First-principles data

scalar-relativistic r2SCAN run on system of two uncharged Sc atoms in free space, unrestricted formalism, lowest electronic state obtained finished: expectation value of S² at a separation of 0.2 Å = 0.00, expectation value of S² at a separation of 0.25 Å = 2.02, expectation value of S² at a separation of 0.3 Å = 2.01, expectation value of S² at a separation of 0.35 Å = 0.00, expectation value of S² at a separation of 0.4 Å = 0.00, expectation value of S² at a separation of 0.45 Å = 0.00
scalar-relativistic r2SCAN run on manganese–silver neutral-atom pair in isolation, unrestricted formalism, lowest electronic state obtained finished: expectation value of S² at a separation of 0.25 Å = 2.05, expectation value of S² at a separation of 0.3 Å = 2.00, expectation value of S² at a separation of 0.35 Å = 2.01, expectation value of S² at a separation of 0.4 Å = 2.01, expectation value of S² at a separation of 0.45 Å = 2.01, expectation value of S² at a separation of 0.5 Å = 2.01
scalar-relativistic r2SCAN run on an isolated pair of neutral Be and Ag atoms, lowest electronic state found, spin-unrestricted finished: expectation value of S² at a separation of 0.125 Å = 3.75, expectation value of S² at a separation of 0.15 Å = 3.75, expectation value of S² at a separation of 0.2 Å = 3.75, expectation value of S² at a separation of 0.25 Å = 0.76, expectation value of S² at a separation of 0.3 Å = 0.77, expectation value of S² at a separation of 0.35 Å = 0.76
scalar-relativistic r2SCAN run on tin–tantalum neutral-atom pair in isolation, unrestricted formalism, lowest electronic state obtained finished: expectation value of S² at a separation of 0.4 Å = 4.22, expectation value of S² at a separation of 0.45 Å = 0.75, expectation value of S² at a separation of 0.5 Å = 0.76, expectation value of S² at a separation of 0.6 Å = 0.76, expectation value of S² at a separation of 0.7 Å = 0.76, expectation value of S² at a separation of 0.8 Å = 0.76
scalar-relativistic r2SCAN run on sulfur–hafnium neutral-atom pair in isolation, unrestricted formalism, lowest electronic state obtained finished: expectation value of S² at a separation of 0.6 Å = 0.00, expectation value of S² at a separation of 0.7 Å = 0.00, expectation value of S² at a separation of 0.8 Å = 0.00, expectation value of S² at a separation of 0.9 Å = 2.01, expectation value of S² at a separation of 1 Å = 2.00, expectation value of S² at a separation of 1.1 Å = 1.01
scalar-relativistic r2SCAN run on an isolated pair of neutral Al and Cr atoms, lowest electronic state found, spin-unrestricted finished: expectation value of S² at a separation of 1 Å = 3.79, expectation value of S² at a separation of 1.1 Å = 3.79, expectation value of S² at a separation of 1.2 Å = 3.81, expectation value of S² at a separation of 1.3 Å = 3.87, expectation value of S² at a separation of 1.4 Å = 3.99, expectation value of S² at a separation of 1.5 Å = 4.12
scalar-relativistic r2SCAN run on fluorine–cobalt neutral-atom pair in isolation, unrestricted formalism, lowest electronic state obtained finished: expectation value of S² at a separation of 1.5 Å = 2.07
scalar-relativistic r2SCAN run on phosphorus–barium neutral-atom pair in isolation, unrestricted formalism, lowest electronic state obtained finished: expectation value of S² at a separation of 1.2 Å = 0.75, expectation value of S² at a separation of 1.3 Å = 0.75, expectation value of S² at a separation of 1.4 Å = 0.75, expectation value of S² at a separation of 1.5 Å = 0.75, expectation value of S² at a separation of 1.6 Å = 0.75, expectation value of S² at a separation of 1.8 Å = 0.75
scalar-relativistic r2SCAN run on xenon–bismuth neutral-atom pair in isolation, unrestricted formalism, lowest electronic state obtained finished: expectation value of S² at a separation of 2.6 Å = 0.75, expectation value of S² at a separation of 2.8 Å = 3.76, expectation value of S² at a separation of 3 Å = 3.76, expectation value of S² at a separation of 3.25 Å = 3.75, expectation value of S² at a separation of 3.5 Å = 3.75, expectation value of S² at a separation of 3.75 Å = 3.75
scalar-relativistic r2SCAN run on beryllium–strontium neutral-atom pair in isolation, unrestricted formalism, lowest electronic state obtained finished: expectation value of S² at a separation of 0.1 Å = 6.00, expectation value of S² at a separation of 0.125 Å = 6.00, expectation value of S² at a separation of 0.15 Å = 6.00, expectation value of S² at a separation of 0.2 Å = 6.00, expectation value of S² at a separation of 0.25 Å = 6.00, expectation value of S² at a separation of 0.3 Å = 6.01
scalar-relativistic r2SCAN run on beryllium–nitrogen neutral-atom pair in isolation, unrestricted formalism, lowest electronic state obtained finished: expectation value of S² at a separation of 0.6 Å = 0.75, expectation value of S² at a separation of 0.7 Å = 0.75, expectation value of S² at a separation of 0.8 Å = 0.76, expectation value of S² at a separation of 0.9 Å = 0.76, expectation value of S² at a separation of 1 Å = 0.76, expectation value of S² at a separation of 1.1 Å = 0.76
scalar-relativistic r2SCAN run on rubidium–cadmium neutral-atom pair in isolation, unrestricted formalism, lowest electronic state obtained finished: expectation value of S² at a separation of 0.7 Å = 3.76, expectation value of S² at a separation of 0.8 Å = 0.77, expectation value of S² at a separation of 0.9 Å = 0.76, expectation value of S² at a separation of 1 Å = 0.76, expectation value of S² at a separation of 1.1 Å = 0.76, expectation value of S² at a separation of 1.2 Å = 0.76
scalar-relativistic r2SCAN run on scandium–antimony neutral-atom pair in isolation, unrestricted formalism, lowest electronic state obtained finished: expectation value of S² at a separation of 1.2 Å = 2.02, expectation value of S² at a separation of 1.3 Å = 2.01, expectation value of S² at a separation of 1.4 Å = 2.01, expectation value of S² at a separation of 1.5 Å = 2.01, expectation value of S² at a separation of 1.6 Å = 0.56, expectation value of S² at a separation of 1.8 Å = 0.48
scalar-relativistic r2SCAN run on xenon–thallium neutral-atom pair in isolation, unrestricted formalism, lowest electronic state obtained finished: expectation value of S² at a separation of 2.6 Å = 0.75, expectation value of S² at a separation of 2.8 Å = 0.75, expectation value of S² at a separation of 3 Å = 0.75, expectation value of S² at a separation of 3.25 Å = 0.75, expectation value of S² at a separation of 3.5 Å = 0.75
scalar-relativistic r2SCAN run on an isolated pair of neutral Ca and Ti atoms, lowest electronic state found, spin-unrestricted finished: expectation value of S² at a separation of 1.8 Å = 6.05, expectation value of S² at a separation of 2 Å = 6.16, expectation value of S² at a separation of 2.2 Å = 6.30, expectation value of S² at a separation of 2.4 Å = 6.39
scalar-relativistic r2SCAN run on an isolated pair of neutral Cr and Pd atoms, lowest electronic state found, spin-unrestricted finished: expectation value of S² at a separation of 2 Å = 6.30, expectation value of S² at a separation of 2.2 Å = 6.50